DFT results

DFT-r2SCAN gives Sr3Ca3CoCu2Al3 in Cm (at 1 GPa) a lowest q = 0 optical phonon frequency ν_opt (minus sign if imaginary) of 70.88 cm^-1.

DFT-r2SCAN gives stannite Cu2ZnSiS4 in I-42m a lowest q = 0 optical phonon frequency ν_opt (minus sign if imaginary) of 84.98 cm^-1, an average high-frequency dielectric constant of 6.770 and an orientationally averaged refractive index in the long-wavelength limit of 2.602.

r2SCAN+rVV10 predicts that Zr4S5Se3 in Pm has a lowest q = 0 optical phonon frequency ν_opt (minus sign if imaginary) of 26.44 cm^-1.

MACE-MPA-0 (machine-learned potential) predicts that Nb4Mo3Pt in Pmmm (+4.5% biaxial strain in the (001) plane) has a lowest q = 0 optical phonon frequency ν_opt (minus sign if imaginary) of 68.06 cm^-1.

PET-OMAD-S (machine-learned potential) predicts that MgCd4Se5 in R3m (+2.4% biaxial strain in the (0001) plane) has a lowest q = 0 optical phonon frequency ν_opt (minus sign if imaginary) of 24.99 cm^-1.

DFT-PBEsol gives Co3InAl2 in P4/mmm a lowest q = 0 optical phonon frequency ν_opt (minus sign if imaginary) of 121.4 cm^-1.

HISS predicts that MgNi2Ga in P4/mmm (on the lattice of MgPd2Ga) (remark: doubtful: it relaxed to a cell whose proportions differ from the given one's by over 8%) has a lowest q = 0 optical phonon frequency ν_opt (minus sign if imaginary) of 68.16 cm^-1.

DFT-PBEsol gives Rh2PdAl in I4/mmm a lowest q = 0 optical phonon frequency ν_opt (minus sign if imaginary) of 130.2 cm^-1, a ρ_ab (phonon-limited, 300 K) of 37.24 μΩ-cm, a phonon-limited electrical resistivity ρ_c at 300 K of 53.05 μΩ-cm, an electron-phonon coupling parameter of 0.802 and a 300 K electron mean free path of 2.678 nm.